Computed values

compound; space group; system; theory; remark; dNN(N), bulk, q = +1 [Å]; q_Löwdin(N), bulk, defect charge +1 [e]; Hirshfeld-projected atomic moment of nitrogen in the bulk for defect charge +1 [μ_B]
SiC (carborundum); F-43m; nitrogen interstitial at the C-core Lomer edge dislocation, Burgers vector 1/2⟨110⟩, line along ⟨110⟩, glide plane (001), core structure: 5/7 ring, one defect per 12.3 Å of line; DFT (r2SCAN); the crystal between the cell's cores is strongly sheared; 1.32; -0.62; 0.11